First-principles data

1. SnSiGe₂ in I2₁2₁2₁, No. 24: GFN1-xTB (tight binding) SiGe₃–Sn₃Si mixing energy (P-4m2 endmembers as reference) -152.0 meV per atom